In7GaWSe7 in P3m1 / HSE06 / calculated energy gap 0.00 eV
PbZr3C2Ge2 in Cmm2 / r²SCAN / calculated energy gap 0.00 eV
WGeSi in Pm, -2% biaxial strain in the (001) plane / PBE / calculated energy gap 0.00 eV
Cd4SSeTe2 in Pm, +2.4% biaxial strain in the (001) plane / PBEsol / calculated energy gap 0.00 eV